Simulation summary

Al2Ru (#139) was studied in DFT-PBEsol, where its a equals 3.122 angstrom, its c lattice constant equals 8.422 angstrom, its density equals 6.274 g/cm3, its ⟨d_NN⟩ equals 2.582 angstrom and its shortest nearest-neighbor distance equals 2.582 angstrom. In the lab, Al2Ru (Fddd) shows a density of 6.206 g/cm³ (X-ray).